diamond cubic elemental silicon (Fd-3m), nearest-neighbor V_Si–B_Si pair, charge -1, spin 1, about C3v symmetry, nucleus: Si with 4 Si at 2.36 to 2.37 Å, 3.97 Å from the atom with the most spin, mean of 3 alike by DD-PBE0 on HSE06 geometries (remark: the isotropic part lacks core polarization) → isotropic ²⁹Si hyperfine coupling a -10.3 MHz, axial ²⁹Si hyperfine coupling b (A∥ = a + 2b) -1.66 MHz